Calculated properties

LAK on r2SCAN geometries predicts that an In atom (bonded to 5 O; 3.87 Å from the defect) at an O vacancy holding one H (charge +1; as H on metal; the missing O was bonded to 2 In and 1 Ga; nearest metals In at 2.0 Å, In at 2.2 Å, Ga at 2.9 Å, Ga at 3.1 Å and Zn at 3.2 Å) in amorphous InGaZnO4 of low density (5.53 g/cm³) (remark: such values missed their lab check, which had only other elements; a learned potential made the glass) has a quadrupole coupling constant C_Q of ¹¹⁵In of -227 MHz.